Simulation summary

Zr4CuP (P4/mcc, no. 124)
functional: anisotropic Eliashberg theory in PBEsol
anisotropic Eliashberg T_c: 1.7 K

SrRu2Ge2 (I4/mmm, no. 139)
functional: anisotropic Eliashberg theory in PBEsol
anisotropic Eliashberg T_c: 0.0 K

Ac2NiPd (Amm2, no. 38)
functional: anisotropic Eliashberg theory in PBEsol
anisotropic Eliashberg T_c: 0.2 K

Cu3Au-type ZrIr3
functional: anisotropic Eliashberg theory in PBEsol
anisotropic Eliashberg T_c: 0.4 K

Hf4PdAg (P4/mmm, no. 123)
functional: anisotropic Eliashberg theory in PBEsol
anisotropic Eliashberg T_c: 0.8 K

Sc3InO (Pm-3m)
functional: anisotropic Eliashberg theory in PBEsol
anisotropic Eliashberg T_c: 0.0 K

LiSr2PdH6 (P4/mmm, no. 123)
functional: anisotropic Eliashberg theory in PBEsol
anisotropic Eliashberg T_c: 1.9 K

BaCu2Ge2 (I4/mmm, no. 139)
functional: anisotropic Eliashberg theory in PBEsol
anisotropic Eliashberg T_c: 0.6 K

HfTiBe2 (Fm-3m, no. 225)
functional: anisotropic Eliashberg theory in PBEsol
anisotropic Eliashberg T_c: 0.0 K

ScBeSi (P63/mmc, no. 194)
functional: anisotropic Eliashberg theory in PBEsol
anisotropic Eliashberg T_c: 0.2 K

FeSi-type PdAl
functional: anisotropic Eliashberg theory in PBEsol
anisotropic Eliashberg T_c: 0.0 K

CaCoPt2Si2 (Cmmm)
functional: anisotropic Eliashberg theory in PBEsol
anisotropic Eliashberg T_c: 0.9 K

Sc2TlC (R3m, no. 160)
functional: anisotropic Eliashberg theory in PBEsol
anisotropic Eliashberg T_c: 0.8 K

Pd3Al2 (I4/mmm, no. 139)
functional: anisotropic Eliashberg theory in PBEsol
anisotropic Eliashberg T_c: 0.1 K

ScTiCN (R3m, no. 160)
functional: anisotropic Eliashberg theory in PBEsol
anisotropic Eliashberg T_c: 0.0 K

LaBi3 (Pm-3m, no. 221)
functional: anisotropic Eliashberg theory in PBEsol
anisotropic Eliashberg T_c: 2.7 K

LuSi (Cmcm, no. 63)
functional: anisotropic Eliashberg theory in PBEsol
anisotropic Eliashberg T_c: 0.0 K

SrPtP (P63/mmc, no. 194)
functional: anisotropic Eliashberg theory in PBEsol
anisotropic Eliashberg T_c: 3.0 K

W3Be2B2 (Immm, no. 71)
functional: anisotropic Eliashberg theory in PBEsol
anisotropic Eliashberg T_c: 0.7 K

LiMg2Pt (Fm-3m, no. 225)
functional: anisotropic Eliashberg theory in PBEsol
anisotropic Eliashberg T_c: 0.0 K

KCu2S2 (I4/mmm, no. 139)
functional: anisotropic Eliashberg theory in PBEsol
anisotropic Eliashberg T_c: 0.0 K

PdAl2 (Fm-3m, no. 225)
functional: anisotropic Eliashberg theory in PBEsol
anisotropic Eliashberg T_c: 0.2 K

YPd2Al3 (P6/mmm, no. 191)
functional: anisotropic Eliashberg theory in PBEsol
anisotropic Eliashberg T_c: 0.7 K

LaPtP (I41md, no. 109)
functional: anisotropic Eliashberg theory in PBEsol
anisotropic Eliashberg T_c: 1.3 K

NaBe2As2 (P-3m1, no. 164)
functional: anisotropic Eliashberg theory in PBEsol
anisotropic Eliashberg T_c: 1.5 K

1T-PtSe2 (P-3m1, no. 164)
functional: anisotropic Eliashberg theory in PBEsol
anisotropic Eliashberg T_c: 0.0 K

Sc2Be2P3 (R-3m, no. 166)
functional: anisotropic Eliashberg theory in PBEsol
anisotropic Eliashberg T_c: 0.0 K

Ti2MoAl (Fm-3m, no. 225)
functional: anisotropic Eliashberg theory in PBEsol
anisotropic Eliashberg T_c: 0.6 K

NaCl-type LuBi
functional: anisotropic Eliashberg theory in PBEsol
anisotropic Eliashberg T_c: 0.0 K

Zr2TcAg (Fm-3m, no. 225)
functional: anisotropic Eliashberg theory in PBEsol
anisotropic Eliashberg T_c: 1.2 K

LaAgBi2 (P4/nmm, no. 129)
functional: anisotropic Eliashberg theory in PBEsol
anisotropic Eliashberg T_c: 0.2 K

Th2IrSi3 (Imm2, no. 44)
functional: anisotropic Eliashberg theory in PBEsol
anisotropic Eliashberg T_c: 0.5 K